DFT results

* Ba3La2C5O15F2 (No. 12): r2SCAN shifted to the HSE06 gap direct-transition absorption onset at α = 1 × 10⁴ cm⁻¹ 6.73 eV, calculated blueshift of the absorption onset from the bandgap 0.34 eV, direct-transition absorption onset at α = 10 × 10⁴ cm⁻¹ 7.87 eV, direct absorption coefficient at 589 nm 0.00 per μm, ideal solar cell efficiency η (thickness L = 0.5 μm, direct absorption) 0.0 %
* C4H4CdN6S4 (C2/c): r2SCAN+rVV10 shifted to the HSE06 gap direct-transition absorption onset at α = 1 × 10⁴ cm⁻¹ 3.91 eV, calculated blueshift of the absorption onset from the bandgap 0.28 eV, direct-transition absorption onset at α = 10 × 10⁴ cm⁻¹ 4.12 eV, direct absorption coefficient at 589 nm 0.00 per μm, ideal solar cell efficiency η (thickness L = 0.5 μm, direct absorption) 0.2 %
* C19H15NO2 (No. 2): r2SCAN+rVV10 shifted to the HSE06 gap direct-transition absorption onset at α = 1 × 10⁴ cm⁻¹ 2.80 eV, calculated blueshift of the absorption onset from the bandgap 0.10 eV, direct-transition absorption onset at α = 10 × 10⁴ cm⁻¹ 2.97 eV, direct absorption coefficient at 589 nm 0.00 per μm, ideal solar cell efficiency η (thickness L = 0.5 μm, direct absorption) 4.6 %
* TmPm2Na3Se6 (No. 12): r2SCAN+rVV10 shifted to the HSE06 gap (remark: 4f levels left out) direct-transition absorption onset at α = 1 × 10⁴ cm⁻¹ 3.42 eV, calculated blueshift of the absorption onset from the bandgap 0.85 eV, direct-transition absorption onset at α = 10 × 10⁴ cm⁻¹ 3.51 eV, direct absorption coefficient at 589 nm 0.00 per μm, ideal solar cell efficiency η (thickness L = 0.5 μm, direct absorption) 1.4 %